Computed values

| compound | space group | method | result |
|---|---|---|---|
| orthorhombic MnZnSiO4 | Cmcm, orthorhombic | r²SCAN+U | average electron effective mass 0.38 mₑ |
| CaCrTeO6 | P-31c | r²SCAN shifted to the HSE06 gap | static index of refraction (electronic only) 1.98; electronic contribution to the dielectric constant 3.92; refractive index at 589 nm 2.05; birefringence in the long-wavelength limit 0.195; birefringence at 589 nm 0.255; Abbe number (νd) 13 |
| Li4MgReO6 | C2 | r2SCAN | average electron effective mass 4.80 mₑ |
| rhombohedral calcium manganese iodide Ca2MnI6 | R-3, rhombohedral | r²SCAN+U+rVV10 shifted to the HSE06 gap | photon energy hν at the 1 per micron onset of direct absorption 4.42 eV; calculated E_onset − Eg 0.21 eV; photon energy hν at the 10 per micron onset of direct absorption 4.81 eV; coefficient of direct absorption for 589 nm light 0.00 per μm; ideal solar cell efficiency for a 0.5 μm thick absorber with direct absorption only 0.0 % |
| orthorhombic Ba2Au3Bi5 intermetallic | Ibam, orthorhombic | r²SCAN+rVV10 | density of states at the Fermi level 0.47 per eV per atom |
| CsRbS2 | Pnma | HSE06 | calculated bandgap energy 2.75 eV |
| FrV(PO4)2 | C2/m | r²SCAN+U | E_hull 21 meV per atom; density 4.05 g/cm^3; formation energy E_f calculated with spin–orbit coupling (SOC) -2.420 eV/atom |
| rhombohedral cerium zirconium oxide Ce4ZrO10 | R-3m, rhombohedral | r2SCAN | ΔHf -3.69 eV/atom |
| hexagonal lanthanum palladium antimonide La2PdSb2 | P63mc, hexagonal | r²SCAN+rVV10 | reflectance at a wavelength of 450 nm 37 %; reflectance at a wavelength of 550 nm 38 %; reflectance at a wavelength of 633 nm 41 %; reflectance at a wavelength of 650 nm 42 % |
| Cs4PbO4 | P21/c | r²SCAN+rVV10 | ΔHf -1.43 eV/atom |
| rhombohedral Co3Zn2Ga2 intermetallic | R-3m, rhombohedral | r2SCAN | resistivity–mean free path product along the worst axis 14.3 ×10⁻¹⁶ Ω m² |
| orthorhombic RhCuZnGa intermetallic | Pmmm, orthorhombic | r2SCAN | hyperbolic bandwidth 0.00 eV; average interband dielectric loss factor ε″ over the 800–2500 nm band 23 |